Simulation summary

compound, symmetry, case, functional, remark, result, experiment
β′-TaRu, -, -, PBEsol, -, density of states within about 0.2 eV of the Fermi level 0.975 states/eV per atom; mean Fermi velocity 4.968 10⁵ m/s; shear modulus (Hill average) 77.97 GPa; Young's modulus (Hill average) 213.6 GPa; elastic constant C11 413.4 GPa; elastic constant C12 195.3 GPa, Young's modulus 250 GPa (L1_0)
TiTaSiGe, Pmmm, (010) in-plane biaxial strain of -2%, PBE, -, "density of states within about 0.2 eV of the Fermi level 0.452 states/eV per atom; energy relative to the unstrained cell 16.22 meV/atom; mean in-plane stress, positive in tension -8.447 GPa", -
ordered Sn0.4Si0.1Ge0.5, Imm2, -, LAK, doubtful, density of states within about 0.2 eV of the Fermi level 0.026 states/eV per atom, -
Sn, Pm-3m, -, LDA (VWN), doubtful, density of states within about 0.2 eV of the Fermi level 0.576 states/eV per atom; mean Fermi velocity 13.38 10⁵ m/s, -
MnTe, P6_3/mmc, "+3% biaxial strain in (11-20), no Poisson relaxation", PBEsol, doubtful, density of states within about 0.2 eV of the Fermi level 0.263 states/eV per atom, -
Ni2Al5, R-3m, -, LDA, -, density of states within about 0.2 eV of the Fermi level 0.380 states/eV per atom, -
GaAlNAs, Pmm2, "+2.25% biaxial strain in (001), no Poisson relaxation", r2SCAN+rVV10, -, density of states within about 0.2 eV of the Fermi level 0.115 states/eV per atom, -
Ge6O, P-31m, at 5 GPa, GFN1-xTB (tight binding), "doubtful: the k-mesh, or the interpolation on it, may be too coarse", density of states within about 0.2 eV of the Fermi level 0.624 states/eV per atom, -